1. RbNaGa2Si2 [P4mm]: r2SCAN (remark: doubtful) electronic DOS in a window of about ±0.2 eV centered on the Fermi energy 0.125 states/eV per atom
2. hafnium zirconium tin oxide (HfZrSn2O8) [#5]: AK13 hole effective mass (harmonic mean over directions) 2.390 m₀